Simulation summary

Task: estimate the BEEF-vdW result for CoPdB2 (P21/c) (+1% uniaxial strain along [010]).
Answer: calculated band gap 0.0 eV

Q: What does PBEsol give for CuInSn (F-43m)?
A: The calculated band gap is 0.0 eV.

Task: estimate the r2SCAN+rVV10 result for FrCsMnF5 (Pmmm).
Answer: calculated band gap 1.8 eV

Task: estimate the HSE06 result for Fe2LaBaO6 (P4/mmm).
Answer: calculated band gap 0.0 eV